[PBEsol ΔSCF on r2SCAN+rVV10 geometries] Ru(0001) (clean surface), C atom (bonded to 2 H, C and S) of intact adsorbed BuSH, surface concentration Γ = 0.99 nm⁻² (remark: its lab check passed, but had no case like this; at best metastable, as a reacted form is lower): binding energy E_b of the carbon 1s level with respect to the Fermi energy after calibration to one experimental line = 284.90 eV